rhombohedral bismuth cobalt oxide (BiCoO3) in R-3, #148 by r2SCAN+rVV10 → net moment 0.00 μB/atom